With HSE06 hybrid DFT, we obtain for missing O atom near the interface of amorphous SiO2 with amorphous InGaZnO4, atomistic model 2 (5.4 Å into the amorphous SiO2 from interface 1, total charge +1, reaction: Si-H-Si → Si-Si + H on a nearby anion) (remark: one path at one site in one model; not checked against measurements) an energy barrier from the initial state to the transition state of 2.16 eV.
Calculations on an unsaturated bond on a Si atom bonded to three O atoms, close to the interface of SiO2 on Si0.75Ge0.25(001) strained to match Si (3.6 Å into the amorphous SiO2 from interface 2, total charge 0, reaction: Si-H + H′2 → Si-H′ + HH′) with HSE06 hybrid DFT (remark: one path at one site in one model; this method missed its lab check) yield an energy barrier from the initial state to the transition state of 2.34 eV, a reverse energy barrier of 2.70 eV and a reaction energy of -0.35 eV.
Calculations on V_O near the a-HfO2/a-InGaZnO4 interface (0.5 Å into the amorphous InGaZnO4 from interface 2, total charge 0, reaction: the O vacancy + H2 → 2 H on its cations) with r2SCAN+rVV10 (remark: one path at one site in one model; the H2 is bound to the site; the start is hardly a minimum; the reactants have a lower arrangement; not checked against measurements) yield an energy barrier from the initial state to the transition state of 0.03 eV and a reaction energy of -0.58 eV.
Calculations on non-defect Al-O bond near the interface of a-Al2O3 covered by a-HfO2 (0.3 Å into the amorphous Al2O3 from interface 2, total charge 0, reaction: among the atoms of Al-O + H2, a step that breaks H-H and forms Hf-H, Hf-H and O-H) with RPBE (remark: one path at one site in one model; a more direct path may be much lower; not checked against measurements) yield an energy barrier from the initial state to the transition state of 1.54 eV and a reverse energy barrier of 0.42 eV.
Calculations on a Si dangling bond (backed by two O and one Ge) near the interface of SiO2 on Ge(001) (1.1 Å into the amorphous SiO2 from interface 2, total charge +1, reaction: Si-H + H in a bond of the channel → bare Si + H2) with HISS (remark: one path at one site in one model; the bonds that change differ from those named; more than one step, with one saddle converged; the same calculation in HSE06 missed its lab check) yield an energy barrier from the initial state to the transition state of 2.19 eV and a reverse energy barrier of 2.50 eV.
Calculations on near-interface regular oxygen atom, a-HfO2 on a-InGaZn4O7 (5.4 Å into the amorphous HfO2 from interface 1, total charge +1, reaction: O-H → H on another O, sought towards the channel's middle) with HSE06 hybrid DFT (remark: one path at one site in one model; the start is hardly a minimum; not checked against measurements) yield an energy barrier from the initial state to the transition state of 0.02 eV and a reaction energy of -0.72 eV.
With r2SCAN meta-GGA, we obtain for V_O near the interfaces of a HfO2/SiO2 bilayer on Si(001) (2.6 Å into the amorphous SiO2 from interface 1, the upper (001) face of Si against SiO2, total charge 0, reaction: among the atoms of Si-Si + HF, a step that breaks F-H and forms Hf-O, O-Hf, Si-H and Si-F) (remark: one path at one site in one model; a more direct path may be much lower; the reactants have a lower arrangement; not checked against measurements) an energy barrier from the initial state to the transition state of 0.71 eV.
With r2SCAN+rVV10, we obtain for a Si dangling bond (backed by two Ge and one Si) near the interface of HfO2/SiO2 on Si0.75Ge0.25(001) strained to Si (0.6 Å into the Si0.75Ge0.25 from interface 4, the lower (001) face of Si0.75Ge0.25 against SiO2, total charge 0, reaction: Si-H + NH3 → Si-NH2 + H2) (remark: one path at one site in one model; the bonds that change differ from those named; an end point may not be fully relaxed; more than one step, with one saddle converged; not checked against measurements) an energy barrier from the initial state to the transition state of 1.06 eV.